Simulation summary

* TiN (titanium mononitride) (#225), open-type step running in the [11-2] direction on the (111) facet with nitrogen termination, vicinal (153), 4.5 Å terraces, step height one layer, no reconstruction, lowest-energy PBEsol edge termination at mid-range μ, minimum edge CN = 3 on N, N deficit of 1 per period vs. bulk plus terraces: RPBE on rescaled PBEsol geometries (remark: such dipoles came out smaller than the few measured ones) electric dipole moment of one repeat length of step (positive for work function change ΔΦ < 0) 2.279 D